[G0W0 with spin-orbit coupling] In2SiS3 (#2): theoretical band gap = 2.39 eV
[DFT (r2SCAN)] B19 TiPt: formation energy = -1.00 eV per atom
[DFT (r2SCAN)] BaCu2SnS4 (P3121), (10-14) surface: work function = 4.90 eV
[DFT (r2SCAN)] Ga4GeSb2Te (#82), (110) facet: surface energy = 0.62 J/m²